Calculated properties

| crystal | system | theory | remark | forward activation barrier from the adsorbed reactant [eV] |
|---|---|---|---|---|
| elementary step Rh(CO)4* → Rh(CO)3* + CO* on Rh(111) in the presence of 4.0 preadsorbed CO per nm² | 1.01 nm² surface supercell | RPBE//rev-vdW-DF2 | a ligand is bound by another atom than usual | 0.01 |
| decomposition of adsorbed Al(CH3)2ClI to adsorbed Al(CH3)ClI and adsorbed CH3 on Al/Sc-terminated Al3Sc(111) | - | rev-vdW-DF2 | this method missed its lab check; a lower path, on which other bonds change too, may exist; the saddle is mainly another motion than the bond's breaking | 1.03 |